sulphur (S) in P-1, triclinic, external pressure of 1 GPa / HSE12 / strong-absorption onset (α = 10 μm⁻¹) 3.795 eV / reflectance at 589 nm 18.17 % / index of refraction at 589 nm 2.486 / extinction coefficient at 589 nm 0.000 / index of refraction at 193 nm 1.970 / extinction coefficient at 193 nm 1.428 [lab value: S (orthorhombic, Fddd) at ambient pressure: refractive index = 2.04 (at 589 nm, single value)]
Au2GaAsSe4 in I-4, tetragonal / DFT (r2SCAN) / strong-absorption onset (α = 10 μm⁻¹) 1.184 eV / reflectance at 589 nm 40.83 % / index of refraction at 589 nm 2.953 / extinction coefficient at 589 nm 2.083 / index of refraction at 193 nm 2.024 / extinction coefficient at 193 nm 1.811
MgGa2Te4 in C2, monoclinic / hybrid DFT (HSE06) / strong-absorption onset (α = 10 μm⁻¹) 2.665 eV / reflectance at 589 nm 26.84 % / index of refraction at 589 nm 3.150 / extinction coefficient at 589 nm 0.000 / index of refraction at 193 nm 1.689 / extinction coefficient at 193 nm 2.376
aluminum tetraoxycarbide (Al4CO4) in Cmc2_1, orthorhombic, +4.5% shear, axes [010] and [100] / MGGAC / strong-absorption onset (α = 10 μm⁻¹) 5.978 eV / reflectance at 589 nm 7.503 % / index of refraction at 589 nm 1.754 / extinction coefficient at 589 nm 0.000 / index of refraction at 193 nm 2.189 / extinction coefficient at 193 nm 0.242 [lab value: unstrained Al4CO4 (orthorhombic): refractive index = 2.01 (at 589 nm, greatest principal value)]
Pb3HgSe2Te2 in Amm2, orthorhombic / mBJ / strong-absorption onset (α = 10 μm⁻¹) 1.607 eV / reflectance at 589 nm 48.55 % / index of refraction at 589 nm 4.869 / extinction coefficient at 589 nm 1.847 / index of refraction at 193 nm 1.277 / extinction coefficient at 193 nm 1.599
silver indium telluride (AgInTe2) in P2_1, monoclinic / evGW0@r²SCAN / strong-absorption onset (α = 10 μm⁻¹) 1.759 eV / reflectance at 589 nm 31.79 % / index of refraction at 589 nm 3.309 / extinction coefficient at 589 nm 0.915 / index of refraction at 193 nm 1.449 / extinction coefficient at 193 nm 2.055 [lab value: AgInTe2 (chalcopyrite, I-42d): refractive index = 3.4]
Mg2Cd2ZnSe5 in Imm2, orthorhombic, constrained to the Mg2Cd2ZnS5 lattice / DFT (r2SCAN) / strong-absorption onset (α = 10 μm⁻¹) 3.741 eV / reflectance at 589 nm 18.50 % / index of refraction at 589 nm 2.510 / extinction coefficient at 589 nm 0.000 / index of refraction at 193 nm 2.451 / extinction coefficient at 193 nm 1.861
vanadyl arsenate (VAsO5) in P4/nmm, tetragonal, constrained to the VPO5 lattice / TASK / strong-absorption onset (α = 10 μm⁻¹) 3.718 eV / reflectance at 589 nm 13.06 % / index of refraction at 589 nm 2.132 / extinction coefficient at 589 nm 0.000 / index of refraction at 193 nm 2.717 / extinction coefficient at 193 nm 0.795